Calculated properties

## YCoGa in Pnma
r²SCAN results
DOS at the Fermi level: 0.591 per eV per atom